First-principles data

formula & space group & system & method & E$_{form}$ [eV] \\
\hline
indium chromium vanadium telluride (InCr$_3$VTe$_8$) & No. 160 & neutral Te vacancy (Vac$_{Te}$) (next to 3 Cr), 26-atom simulation cell, with respect to the elemental phases & PBEsol & 2.1 \\